We ran DFT (PBEsol) on the point defect Co_Fe in L10 NiFe (space group P4/mmm) (site fraction 1/16) and found that its electronic DOS in a window of about ±0.4 eV centered on the Fermi energy is 0.828 states/eV per atom, its spin polarisation of the electronic states near the Fermi level is -25.59 %, its net spin magnetization integrated over the cell is 50.13 μB and its maximum local spin moment is 2.594 μB.
When the point defect V_Al⁰ (13-fold site) in Ir₃PtAl₄ (space group P4/mmm) (calculated in a cell of 32 atoms) is calculated with HSE06 hybrid DFT, the electronic DOS in a window of about ±0.4 eV centered on the Fermi energy is 0.203 states/eV per atom.
When the point defect V_C⁰ in Hf₃GaC (space group Cmcm) (calculated in a cell of 30 atoms) is calculated with SCAN+rVV10, the electronic DOS in a window of about ±0.4 eV centered on the Fermi energy is 0.583 states/eV per atom.
When Ga substituting for Sn (8-fold site) in Hf5Sn4 (space group P63/mcm) (1 in 16) is calculated with r2SCAN meta-GGA, the electronic DOS in a window of about ±0.4 eV centered on the Fermi energy is 0.498 states/eV per atom.
We ran DFT (PBEsol) on Cu substituting for Rh in Sc4Rh2CoZn (space group R-3m) (1 in 8) and found that its electronic DOS in a window of about ±0.4 eV centered on the Fermi energy is 0.554 states/eV per atom.
When the point defect V_Al⁰ (next to 4 Al, 2 Cu, 6 Ni and 2 Ti) in TiNi₂CuAl₂ (space group Amm2) (calculated in a cell of 24 atoms) is calculated with DFT-LDA, the electronic DOS in a window of about ±0.4 eV centered on the Fermi energy is 0.658 states/eV per atom.
When Hg substituting for Au in Ba2Pd4AuGe3 (space group P-4m2) (1 in 4) is calculated with HISS, the electronic DOS in a window of about ±0.4 eV centered on the Fermi energy is 0.388 states/eV per atom.
We ran DFT (PBEsol) on the point defect Oᵢ⁰ in TaMo₃Se₄Te₄ (space group Cm) (calculated in a cell of 24 atoms) and found that its electronic DOS in a window of about ±0.4 eV centered on the Fermi energy is 0.300 states/eV per atom.